Simulation summary

TiNi deposited on 4H-SiC(000-1) by r2SCAN with HSE06 band edges (remark: this method failed its lab check) -> electron barrier 0.99 eV, hole barrier 2.15 eV
NiSi0.5Ge0.5(010)//Si0.5Ge0.5(001) interface, Bi on Ge/Si site, 1.62×10¹⁴ atoms/cm² by HSE06 hybrid DFT (remark: an idealized interface; the same calculation in r2SCAN failed its lab check) -> shift of the electron barrier (doped less clean) -0.21 eV
F interstitial at the NiSi0.5Ge0.5(10-1)/Si0.5Ge0.5(111) interface, 1.88×10¹⁴ atoms/cm² by r2SCAN meta-GGA (remark: another sort of site lies lower; a lone dopant may differ; an idealized interface; this method failed its lab check) -> energy relative to the main interface site (as an interstitial, in the interior of Si0.5Ge0.5) 1.46 eV, energy relative to the main interface site (in place of Si, in the interface) -0.53 eV, energy relative to the main interface site (as an interstitial, in the interface) 0.00 eV, energy relative to the main interface site (as an interstitial, in the interior of NiSi0.5Ge0.5) 2.56 eV, energy relative to the main interface site (in place of Ni, in the interior of NiSi0.5Ge0.5) 1.81 eV
crystalline NbVN2 on an a-HfO2 substrate by r2SCAN meta-GGA (remark: a learned potential made the glass; this method failed its lab check) -> effective work function 3.945 eV
P4/mcc NbTe4(100) on P21/c ZrO2(11-1) by r2SCAN+rVV10 with HSE06 band edges (remark: this method failed a lab check: a barrier's change between two metals on one substrate) -> electron barrier 2.65 eV, hole barrier 2.55 eV
MoSi2 on Si(001), with segregated N by r2SCAN meta-GGA -> interface energy 1.50 J/m²
Ni3Si deposited on InGaAs2(001) by r2SCAN meta-GGA -> interface energy 1.37 J/m²
Ag(001) on rutile-structured GeO2(100) by r2SCAN+rVV10 -> spacing 2.33 Å